r2SCAN meta-GGA predicts that Sc$_2$AlSi$_2$ (Immm, #71) has a stiffness matrix element C$_{44}$ of 72.1 GPa, a stiffness matrix element C$_{55}$ of 93.7 GPa and a stiffness matrix element C$_{66}$ of 70.6 GPa.